First-principles data

PBEsol predicts that the H interstitial in an o-phase Hf0.5Zr0.5O2 MIM capacitor (W(001) electrodes) (3.0 Å inside the electrode from interface 1, 7.5×10¹³ per cm²) (remark: one site in one model; not checked against measurements) has a formation energy with EF at the electrode Fermi level, relative to H2 molecules of 0.40 eV.
LAK gives a Ti vacancy in a stack of monoclinic HfO2(001) between Ti3AlC(001) electrodes (in the electrode's outer plane at interface 1, at a site bonded to 4 Al + 1 C + 1 O, 7.5×10¹³ per cm²) (remark: one site in one model; includes another atom's leaving its site; far spins add noise; not checked against measurements) a formation energy at the electrode's Fermi level (against hcp Ti) of 2.78 eV.
r²SCAN predicts that the F_O substitutional defect in the TiN(001)/m-HfO2(010)/TiN(001) heterostructure (7.3 Å from the electrode's outer plane at interface 1, in the monoclinic HfO2, at a site bonded to 3 Hf, 9.4×10¹³ per cm²) (remark: one site in one model; not checked against measurements) has a defect formation energy at the electrode Fermi level, referenced to F2 and O2 molecules of 0.59 eV.
r²SCAN gives H_i in an W(110)/a-HfO2/W(110) stack (8.7 Å from the electrode's outer plane at interface 1, in the amorphous HfO2, 8.8×10¹³ per cm²) (remark: one site in one model; includes a wider rearrangement of the stack; only one void was searched; not checked against measurements) a formation energy with EF at the electrode Fermi level, relative to H2 molecules of 0.12 eV.